Crystal & Space group & Functional & Result \\
\hline
LiAuI4 & P21/c & r2SCAN+rVV10 & highest NQR line (Li) 0.018 MHz; field gradient Vzz (Au) 4.73 ×10²¹ V/m²; field gradient's asymmetry (Au) 0.72 \\
LiTlHg2I6 & R-3 & r2SCAN+rVV10 & highest NQR line (Hg) 242 MHz \\
trigonal Ga2Ir2AcLi & P-3m1, trigonal & r²SCAN & highest NQR line (Ir) 86.5 MHz \\
tetragonal Au2AgCa & P4/mmm, tetragonal & r²SCAN & highest NQR line (Au) 45.8 MHz \\
SrPdPt3B & P6/mmm & r²SCAN & highest NQR line (B) 0.209 MHz \\
tetragonal AuCaSrBa2 & P4/mmm, tetragonal & r²SCAN & highest NQR line (Au) 81.0 MHz \\